Calculated properties

At the DFT-r2SCAN level, NbTiMoCo (P4mm) (on the lattice of HfTiMoCo) shows a density of states within about 0.2 eV of the Fermi energy of 0.780 states/eV per atom and a Fermi-surface average of vF of 2.447 10⁵ m/s.

According to DFT-r2SCAN, Pt₄YCa₃ (#139) (+0.75% strain applied along the [001] axis) has a density of states within about 0.2 eV of the Fermi energy of 0.301 states/eV per atom, an energy relative to the unstrained structure of 0.373 meV atom⁻¹ and a σ (uniaxial, tension positive) of 0.749 GPa.

According to rMS-RPBEl, Ti4NbCo5 (P4/mmm) (at 8 GPa) (remark: doubtful) has a density of states within about 0.2 eV of the Fermi energy of 0.719 states/eV per atom and a maximum site-projected spin moment of 1.088 μ_B.

According to DFT-r2SCAN, Pd₅Ni₂ (#12) has a density of states within about 0.2 eV of the Fermi energy of 1.180 states/eV per atom, a spin polarization near the Fermi level of -73.17 % and a maximum site-projected spin moment of 1.061 μ_B.

According to DFT-HSE06, W₅Ta₂Al (#6) has a density of states within about 0.2 eV of the Fermi energy of 0.447 states/eV per atom.

According to HISS, PtCo₄Fe (#191) (remark: doubtful: the cells may be in different spin or electronic states, so their differences needn't come from the stated change) has a density of states within about 0.2 eV of the Fermi energy of 0.333 states/eV per atom and a spin polarization near the Fermi level of -40.15 %.

According to LAK, Ni₃CoGe₂ (#99) (ε_biax = +1.6% in the (001) plane) has a density of states within about 0.2 eV of the Fermi energy of 0.716 states/eV per atom, an energy relative to the unstrained structure of 4.480 meV atom⁻¹ and an average in-plane stress (tensile positive) of 3.707 GPa.

According to optPBE-vdW, BiRuNaSbO₆ (#146) (+2.4% (0001) biaxial strain, out-of-plane dimension fixed) has a density of states within about 0.2 eV of the Fermi energy of 0.486 states/eV per atom, a spin polarization near the Fermi level of -99.18 % and a maximum site-projected spin moment of 0.800 μ_B.

According to MS-B86bl, MoW₂ (#63) has a density of states within about 0.2 eV of the Fermi energy of 0.489 states/eV per atom.

At the DFT-HSE06 level, Ba2NiAg3Si2 (P3m1) (at 6 GPa) shows a density of states within about 0.2 eV of the Fermi energy of 0.308 states/eV per atom.

At the GAM level, Ti₂Co₃Nb (#123) shows a density of states within about 0.2 eV of the Fermi energy of 0.875 states/eV per atom.

At the DFT-HSE06 level, AgNi₅Se (#123) (cell parameters taken from Pd₅AgSe) shows a density of states within about 0.2 eV of the Fermi energy of 0.746 states/eV per atom.